Simulation summary

[r2SCAN+rVV10, harmonic] LiAlP2S6 (P312), element: Li: 1D u_rms(Li) at 298 K (r2SCAN) = 0.180 Å
[HSEsol] LiAgIn2Te4 (I-42m): volume = 32.2 Å³/atom